| Formula | Space group | Case | Method | Result |
|---|---|---|---|---|
| ordered Hf<sub>0.5</sub>Zr<sub>0.5</sub>O<sub>2</sub> | P-1 | Fe interstitial (Fe<sub>i</sub>), ordered alloy | hybrid DFT (HSE06) | distance from the Fe atom to its nearest neighbour, O (charge +4) 1.77 Å; distance from the Fe atom to its nearest neighbour, O (charge +3) 1.81 Å; distance from the Fe atom to its nearest neighbour, O (charge +2) 1.94 Å; distance from the Fe atom to its nearest neighbour, O (charge +1) 1.99 Å; distance from the Fe atom to its nearest neighbour, O (charge 0) 1.97 Å; distance from the Fe atom to its nearest neighbour, O (charge -1) 1.94 Å |
| monoclinic HfO2 | P21/c | interstitial Fe | DD-RSH-CAM | distance from the Fe atom to its nearest neighbour, O (charge +4) 1.78 Å; distance from the Fe atom to its nearest neighbour, O (charge +3) 1.81 Å; distance from the Fe atom to its nearest neighbour, O (charge +2) 1.95 Å; distance from the Fe atom to its nearest neighbour, O (charge +1) 1.99 Å; distance from the Fe atom to its nearest neighbour, O (charge 0) 1.97 Å; distance from the Fe atom to its nearest neighbour, O (charge -2) 1.99 Å |
| wurtzite OZn | - | Fe interstitial (Fe<sub>i</sub>) | DFT (r2SCAN) | distance from the Fe atom to its nearest neighbour, O (charge +3) 1.84 Å; distance from the Fe atom to its nearest neighbour, O (charge +2) 1.86 Å; distance from the Fe atom to its nearest neighbour, O (charge +1) 1.81 Å |